First-principles data

compound & symmetry & system & method & remark & result \\
\hline
Ba2OFAt & C2/m & Ba-site Na (NaBa) (5-fold site), sublattice concentration 1/12 & r²SCAN0 & - & computed widest band gap in the vicinity of the Fermi level 2.475 eV; computed occupied-unoccupied gap 2.160 eV; total spin magnetic moment of the cell 1 μ_B; highest spin moment of any atom 0.554 μ_B \\
Ir5Mn & - & (010)-oriented film, approx. thickness 11 Å, Rh instead of the outermost Ir & DFT (PBEsol) & - & average nearest-neighbor distance ⟨dNN⟩ 2.608 Å; vertical height h between the lowest and highest atoms 9.195 Å; substituent–host nearest-neighbor distance in the film 2.583 Å \\
SnAu5 & R32 & - & WC & - & average DOS within approximately ±0.4 eV of the Fermi level 0.268 states/eV per atom \\
Cu2RbCsF6 & I422 & - & PET-MAD-S 1.6 (machine-learned potential) & - & polycrystalline transverse sound velocity 2.065 km s⁻¹; θD from the mean sound velocity 275.7 K \\
ZrMgN2 & I41/amd & (101) surface plane, thickness t = 8.0 Å & hybrid DFT (HSE06) & - & electron affinity χ 2.23 eV \\
Au4PtSc5 & P4/mmm & (101) surface plane, thickness t = 6.6 Å & HSE03 & - & computed energy band gap 0.00 eV \\
CdMn3Mg4S4Te4 & Cm & - & hybrid DFT (HSE06) & - & mass density 3.788 g cm⁻³; average nearest-neighbor distance ⟨dNN⟩ 2.546 Å; unit cell dimension a 13.89 Å; length of lattice vector b 8.632 Å; c-axis lattice parameter 10.15 Å; interaxial angle β in the conventional cell 133.1 deg \\
Ti2BrI5 & Amm2 & - & r²SCAN+D3(BJ) & doubtful: the cell's symmetry or starting geometry may have kept it from a lower structure & computed occupied-unoccupied gap 0.161 eV \\
SrCuO2 & Cmcm & H substituting for O (3-fold site), 1 in 16 & WC & - & average DOS within approximately ±0.4 eV of the Fermi level 0.189 states/eV per atom \\
NiGeP3 & Cc & (010) surface plane, thickness t = 15.8 Å & HISS & - & work function Φ 4.71 eV \\
Ru5IrTa2Si4 & I4/mmm & - & MACE-MPA-0 (machine-learned potential) & - & ΔHf -0.57 eV/atom \\
ZnIr3 & I4/mmm & - & hybrid DFT (HSE06) & - & computed energy band gap 0.00 eV \\
TiSe5 & Cmcm & - & DFT (LDA) & doubtful: the k-points may have missed a band edge, or a crossing of bands & computed occupied-unoccupied gap 0.110 eV \\
TiAl3-type Pd3In & I4/mmm & Ge substituting for In, 1 in 8 & r²SCAN+SOC & - & average DOS within approximately ±0.4 eV of the Fermi level 0.452 states/eV per atom \\
Sc6S5 & C2/m & (110) surface plane, thickness t = 15.5 Å & DFT (LDA) & - & work function Φ 3.09 eV \\
Y3Au2Al & P4/mmm & - & mBEEF & - & average DOS within approximately ±0.4 eV of the Fermi level 0.492 states/eV per atom \\
Y5SiSe5 & C2/m & (100) surface plane, thickness t = 18.2 Å & DFT (LDA) & doubtful: it includes the strain energy of another functional's geometry & specific surface energy 1.45 J/m2 \\
GaCuMn & P-6m2 & (11-20) surface plane, thickness t = 8.1 Å & PBEsol+DMFT & - & computed energy band gap 0.00 eV \\
Na2KSb & Fm-3m & (110) surface plane, thickness t = 5.4 Å & hybrid DFT (HSE06) & - & ionisation energy 2.77 eV \\
La5CoSn & P4/mmm & - & DFT (PBEsol) & - & cell volume per atom 27.9 Å³/atom \\
InIrHf & P-62m & (10-10) surface plane, thickness t = 15.5 Å & HSEsol & - & computed energy band gap 0.00 eV \\
TiZrSe2Te2 & Pm & 2D form, N = 2 layers & r²SCAN+D3(BJ) & - & average nearest-neighbor distance ⟨dNN⟩ 2.661 Å; vertical height h between the lowest and highest atoms 10.16 Å; mean interlayer spacing ⟨d⟩ 6.519 Å \\
Sc6ReO12 & R-3 & neutral O vacancy (3-fold site), 38-atom cell, from the pure elements & hybrid DFT (HSE06) & - & defect formation enthalpy ΔHf 3.45 eV \\
SnZrSr2O6 & P21/c & Sn-site In (InSn), sublattice concentration 1/4 & DFT (r2SCAN) & - & total spin magnetic moment of the cell 1 μ_B; highest spin moment of any atom 0.134 μ_B \\
Mg2CdHg4Te7 & Cm & neutral Hg vacancy (site 1 of 4), 42-atom cell, from the pure elements & WC & doubtful: it includes the strain energy of another functional's geometry & defect formation enthalpy ΔHf 2.27 eV \\
ZnPt2Fe & P4/mmm & (110) surface plane, thickness t = 9.8 Å & hybrid DFT (HSE06) & - & computed energy band gap 0.00 eV \\
InZnMoF6 & P312 & (11-20) surface plane, thickness t = 11.0 Å & HSE12s & - & highest spin moment of any atom 2.642 μ_B \\
MoCsO3 & P21/m & (001) surface plane, thickness t = 14.2 Å & DFT (PBEsol) & - & net spin moment 0.20 Bohr magnetons per atom \\
GaYLa2N & P4/mmm & neutral interstitial Y (Y_i), supercell size: 30 atoms, reference: pure elements & DFT (LDA) & doubtful: it includes the strain energy of another functional's geometry & defect formation enthalpy ΔHf 2.79 eV \\
CuK2Rb3AsP & R3m & - & r²SCAN+D4+SOC & - & cell volume per atom 31.4 Å³/atom \\
Pd2B & Pnnm & (010) surface, 12.7 Å film & HSEsol & - & average DOS within approximately ±0.2 eV of the Fermi level 0.232 states/eV per atom \\
rubidium indium selenide (RbInSe2) & C2/m & - & hybrid DFT (HSE06) & - & computed energy band gap 1.90 eV \\